HISS gives the (11-20) surface of Ba4N2HBr (R-3m) (10.0 Å film) (remark: doubtful: it includes the strain energy of another functional's geometry) a surface energy per unit area of 0.53 J/m^2.
r2SCAN gives a (101)-oriented Cu$_{6}$Sr$_{2}$As$_{5}$ surface (I4/mmm) (12.4 Å thick film) (remark: doubtful: the cells may differ in a second way, such as a distortion that only some of them made, so their differences needn't come from the stated change) a surface energy per unit area of 0.76 J/m^2.